Simulation summary

We ran HSE06 on interstitial oxygen near the SiO$_2$/Si(001) heterointerface (0.4 Å from interface 1 into the Si, q = +2: bonded to 2 Si, q = -2: bonded to 2 Si) (remark: one site in one model; includes a wider rearrangement of the stack; its rebonding leaves an atom further out short of a bond; the defect moves or rebonds away from this site; its depth differs with its charge; this method missed its lab check) and found that its Hubbard U of the defect level, U_eff, with q = 0 as the middle charge state is 5.88 eV.